Simulation summary

DFT-HSE06 run on c-Si, substitutional Au dopant complexed with a substitutional Ge dopant (Au_Si–Ge_Si), charge +1, spin 1, about Cs symmetry, nucleus: Si with 4 Si at 2.34 to 2.36 Å, 3.88 Å from the atom with the most spin, mean of 2 alike (remark: the ground state is unsure; the isotropic part lacks core polarization) finished: principal ²⁹Si hyperfine value (smallest in size) = -2.35 MHz, principal ²⁹Si hyperfine value (middle in size) = -2.64 MHz, principal ²⁹Si hyperfine value (largest in size) = -8.94 MHz
DFT-HSE06 run on 3C-SiC (F-43m), P on Si's site next to a vacancy of C, 3C polytype, charge 0, spin 1/2, about Cs symmetry, nucleus: Si with 4 C at 1.87 to 1.89 Å, 3.03 Å from the atom with the most spin (remark: the isotropic part lacks core polarization) finished: principal ²⁹Si hyperfine value (smallest in size) = -18.9 MHz, principal ²⁹Si hyperfine value (middle in size) = -19.7 MHz, principal ²⁹Si hyperfine value (largest in size) = -27.8 MHz